Compound	Symmetry	System	Theory	Remark	Result
TiSi	Pnma	dissolved Rh, rich limits set by the pure elements or spontaneous vacancies, ignoring other compounds	PBEsol on r2SCAN geometries	the same calculation in r2SCAN missed its lab check	equilibrium Ea for Ti-vacancy-assisted diffusion from the ground-state site, Ti-rich 8.15 eV; activation energy for Ti-vacancy-mediated diffusion at equilibrium under Si-rich conditions, referenced to the most stable site 4.56 eV
Ti2N	P42/mnm	dissolved Ga, rich limits set by the pure elements or spontaneous vacancies, ignoring other compounds	optB86b-vdW on r2SCAN geometries	the same calculation in r2SCAN missed its lab check; this route is in doubt	equilibrium Ea for Ti-vacancy-assisted diffusion from the ground-state site, Ti-rich 6.30 eV; activation energy for Ti-vacancy-mediated diffusion at equilibrium under N-rich conditions, referenced to the most stable site 3.56 eV